Calculated properties

crystal & symmetry & case & theory & remark & result \\
\hline
reaction TiCl4(g) + 2 SiHCl3(g) + 4 H2(g) → TiSi2(s) + 10 HCl(g) & - & - & ωB97M(2) with measured sublimation enthalpies and rev-vdW-DF2's formation energy of the solid & the same calculation in ωB97M-V missed its lab check & ΔHr at 298 K 6.81 eV \\
Si3Ge (P-4m2) with Al on 4.17% of the Si sites (1.5×10²¹ cm⁻³) & - & ordered alloy, periodic array of neutral dopants, site beside 2 Si and 2 Ge, at the undoped r2SCAN lattice, site symmetry mm2, no spin-orbit coupling & TASK on r²SCAN geometries & not checked against measurements; another form is close in energy, and other methods may prefer it & energy of the conduction valley at 0.33 of the way from Γ to Z relative to the band edge (undoped host) 0.254 eV; change on doping in the energy of the conduction valley at 0.33 of the way from Γ to Z relative to the band edge 0.007 eV \\
low-density a-InGaZnO4 model with ρ = 4.75 g·cm⁻³ & - & O atom (neighbours Ga at 1.85 Å (which has 5 O), Zn at 1.88 Å (4 O), In at 2.09 Å (5 O); 2.77 Å from the defect) at an O vacancy holding one H (charge -1; as H on metal; the missing O was bonded to 2 In and 1 Ga; nearest metals Ga at 1.9 Å, In at 2.0 Å, In at 2.2 Å, Zn at 3.3 Å and Zn at 3.4 Å) & r2SCAN & such values missed their lab check; a learned potential made the glass; the structure isn't a minimum in HSE06; metals trap two of the electrons, and in HSE06 such forms are almost never as stable as charge +1 & ¹⁷O quadrupolar coupling constant C_Q 5.01 MHz; EFG tensor asymmetry 0.60 \\
monoclinic hafnium oxide & - & interstitial hydrogen complexed with interstitial hydrogen (H(i)–H(i)), charge +1, spin 1/2, about C1 symmetry, nucleus: Hf with 7 O at 2.03 to 2.28 Å, 3.55 Å from the atom with the most spin & PBEsol on HSE06 geometries & this charge is never the stable one & N↑ − N↓ in the atom's Voronoi cell 0.018 electrons \\
α-gallium oxide & - & tin replacing gallium (Sn(Ga)), direction-averaged, q = +1, n_def = 1e20 cm⁻³, carrier-phonon scattering not included & PBEsol (partly with r²SCAN force constants) + T-matrix and Boltzmann transport & the same calculation in r2SCAN missed its lab check on dopants that give free carriers; the defect's scattering is probably a little low & lattice thermal conductivity (LTC) at T = 200 K 24.6 W/mK; lattice thermal conductivity (LTC) at T = 400 K 10.6 W/mK; lattice thermal conductivity (LTC) at T = 600 K 6.94 W/mK \\
the aqueous cleavage of the Si-O bond of Si(OSiH3)2(CH3)-OSiH3 (a cluster model of a low-k organosilicate) by H2PO4⁻ & - & 3 further explicit waters, etchant at 1 mol/L, associative path & B3LYP-D4/C-PCM & this method missed its lab check & Gibbs free energy increase at 25 °C between the two points that define the ωB97M-V barrier 81.1 kJ mol⁻¹ \\
bare CoSi2(111), ending in a Si-Co-Si trilayer & - & surface Si atom (bonded to 3 Co and 2 Si, and to C of the adsorbate; 0.1 Å below the adsorbate-free surface's top heavy atom; one of 2 alike) beside intact adsorbed C2H4, coverage 0.91 per nm² & r²SCAN ΔSCF on r²SCAN+rVV10 geometries & its lab check passed, but had no case like this & Si 2p3/2 core-level binding energy (CLBE, Fermi-level reference, aligned to one measured peak) 99.10 eV; binding energy offset of the silicon 2p3/2 photoemission peak from the substrate's own peak -0.29 eV; initial-state contribution to the Si 2p3/2 core-level shift relative to the substrate peak -0.29 eV; final-state contribution to the Si 2p3/2 core-level shift relative to the substrate peak 0.00 eV \\
gaseous AlMe2(OtBu) & - & name: (tert-butoxo)dimethylaluminium & PBE0-D3(BJ)//ωB97X-D3(BJ) & not checked against measurements; the ion is at best metastable & adiabatic electron affinity EA_ad 0.00 eV; vertical detachment energy of the anion 0.79 eV \\
amorphous In-Ga-Zn oxide (In:Ga:Zn = 4:1:1) & - & O atom (bonded to 3 In and 1 Ga; to 2 In and 1 Ga without the defect; 2.59 Å from the defect) at interstitial H (charge -1; as H on metal; nearest metals In at 1.9 Å, In at 2.0 Å, Ga at 2.8 Å, In at 3.0 Å and In at 3.1 Å) & HSE06 on r²SCAN geometries & such values missed their lab check; a learned potential made the glass; usually not the lowest form at this charge & ¹⁷O quadrupolar coupling constant C_Q 3.97 MHz \\
the aqueous cleavage of the Si-Si bond of SiH2(OH)-SiH(SiH3)2 (a cluster model of silicon) by water & - & 3 further explicit waters, in pure water, direct path with no adduct & ωB97M-V/SMD//B3LYP-D4 & this method missed its lab check; the change with temperature is unreliable & Δ‡G at 80 °C (greatest increase from the reactants or any preceding local minimum) 90.4 kJ mol⁻¹; log10 of the reaction rate per bond in 1/s from the Eyring equation for pure water at 80 °C -0.5; Δ‡G at 160 °C (greatest increase from the reactants or any preceding local minimum) 104.2 kJ mol⁻¹; log10 of the reaction rate per bond in 1/s from the Eyring equation for pure water at 160 °C 0.4 \\
homogeneous gas reaction in which MoO2Br2 and Al(CH3)2Cl swap ligands to yield MoO2BrCl and Al(CH3)2Br & - & - & collision-limit rate theory on CCSD(T)//ωB97X-D3(BJ) & not checked against measurements; no saddle was found, and the real rate may be far lower & log10 of an upper bound on the high-pressure-limit rate coefficient in cm³ molecule⁻¹ s⁻¹ at 100 °C -10.5; log10 of an upper bound on the high-pressure-limit rate coefficient in cm³ molecule⁻¹ s⁻¹ at 200 °C -10.2; log10 of an upper bound on the high-pressure-limit rate coefficient in cm³ molecule⁻¹ s⁻¹ at 300 °C -10.1; log10 of an upper bound on the high-pressure-limit rate coefficient in cm³ molecule⁻¹ s⁻¹ at 400 °C -9.9 \\
MgO & Fm-3m & Sn migration by the vacancy mechanism, path: the lowest for long-range travel, on Mg's site, paired with a vacancy of Mg, charge 0 & PBEsol & not checked against measurements & lowest principal value of the migration dipole tensor, P_saddle − ⟨P_ground⟩ with the ground state averaged over its orientations (positive when it dilates the lattice) -5.1 eV; ΔP2 (ΔP1 ≤ ΔP2 ≤ ΔP3), principal values of the saddle-point elastic dipole minus the orientation-averaged ground-state dipole, positive = expansive -5.0 eV; ΔP_max, largest principal elastic dipole of the transition state after subtracting the orientation-averaged ground-state dipole (positive for dilatation of the crystal) 16.1 eV \\